## OH-terminated α-cristobalite SiO2(101) bearing 4.9 single Si–OH groups per square nanometer, O atom (in C4H9AlO; bonded to C and Al; accepting an H bond from O) of the adsorbed product of the step O-AlMe(OiPr)* + H → O-Al(OiPr)(CH2)* + H2 (earlier: AlMe2(OiPr) monomer binds at O-H and loses Me as CH4), coverage 0.61 per nm²
HSE06 ΔSCF on r²SCAN+rVV10 geometries results
remark: its lab check passed, but had no case like this; the product may have lower forms
oxygen 1s ionisation energy referred to the adsorbate-free surface's vacuum level after calibration against a single measured line: 536.76 eV
ΔBE(O 1s) vs. the substrate peak: -1.19 eV

## hydroxylated monoclinic HfO2(-111) surface (2.3 terminal OH/nm², 2.3 bridging OH/nm²), surface O atom (bonded to 3 Hf, and to Hf of the adsorbate; 1.3 Å below the adsorbate-free surface's top heavy atom) beside the adsorbed product of the step O-Hf(NEtMe)3* + H2O → O-Hf(NEtMe)2(OH)* + HNEtMe (earlier: Hf(NEtMe)4 binds at O-H and loses NEtMe as HNEtMe), coverage 0.76 per nm²
PBEsol ΔSCF on r²SCAN+rVV10 geometries results
remark: its lab check passed, but had no case like this; the product may have lower forms
oxygen 1s ionisation energy referred to the adsorbate-free surface's vacuum level after calibration against a single measured line: 535.27 eV
ΔBE(O 1s) vs. the substrate peak: -0.07 eV

## pristine α-Al2O3(0001), surface O atom (bonded to 5 Al; 2.2 Å below the adsorbate-free surface's top heavy atom) beside reacted Ta(NMe2)5 (split into C8H24N4Ta (on Al and O) and C2H6N (on Al)), coverage 0.73 per nm²
r²SCAN ΔSCF on r²SCAN+rVV10 geometries results
remark: its lab check passed, but had no case like this; other products may be lower
oxygen 1s ionisation energy referred to the adsorbate-free surface's vacuum level after calibration against a single measured line: 535.54 eV
ΔBE(O 1s) vs. the substrate peak: 0.20 eV
O 1s core-level shift excluding final-state screening, relative to the same line of the substrate: 0.31 eV
final-state component of the O 1s CLS (referenced to the substrate line): -0.11 eV